Within r2SCAN, Sr2SnPbO6 (I4/m, no. 87) is found to have a theoretical minimum direct band gap of 1.349 eV.
HfGeO4 (Cmmm) (-3% biaxial strain in the (001) plane) was studied in LDA (remark: without LO-TO splitting), where its ω_max(Γ) equals 883 cm^-1.